| crystal | space group | system | functional | remark | result | experiment |
|---|---|---|---|---|---|---|
| monoclinic Li2HfO3 | #15 | - | MACE-MPA-0 (machine-learned potential) | - | formation energy -2.96 eV per atom | formation enthalpy = -1774 kJ/mol (monoclinic, 298 K) |
| cubic Hg2O | #224 | pressure: 1 GPa | DFT-LDA | doubtful | density of states within about 0.2 eV of the Fermi level 0.233 states/eV per atom | - |